Compound  Symmetry  Theory  Remark  Heat of formation [eV/atom]
TlKH2Cl4  I422  DFT-PBEsol  -  -1.1
ScYOSe2  P4/nmm  TPSS  doubtful: it includes the strain energy of another functional's geometry  -2.5
intermetallic FeRh2In  P4/mmm  MACE-MPA-0 (machine-learned potential)  -  -0.2
Nb2SbAu9  P-3m1  DFT-r2SCAN  doubtful: a missing or small moment may come from starting with too little spin, or none  0.2
C4S6  P21/c  rVV10  -  0.2
hafnium zirconium gallium antimonide (HfZr3Ga4Sb4)  I4mm  PET-MAD-S 1.6 (machine-learned potential)  -  -0.5
NbTi2RuN4  P3m1  AM05  doubtful: it includes the strain energy of another functional's geometry  -1.0
BSF  Amm2  rVV10  -  -1.5
CoNi2Si3P6  C2  MACE-MPA-0 (machine-learned potential)  -  -0.3
AlGaTeSSe  P1  MACE-MPA-0 (machine-learned potential)  -  -0.6
ordered Ge0.5Si3.5C  R3m  AM05  doubtful: it includes the strain energy of another functional's geometry  0.3
TaAsS  P2_1/c  DFT-r2SCAN  -  -0.6
intermetallic Y4Ir3Pd  P4/mmm  PET-OMat-S (machine-learned potential)  -  -0.8
scandium silver chromium oxide (ScAgCr2O8)  I-4m2  DFT-PBEsol  -  -1.9
Sr2MnTeO6  Fm-3m  DFT-PBEsol  not the ground state  -2.1
intermetallic MgLa2Y  P4mm  rMS-RPBEl  -  0.0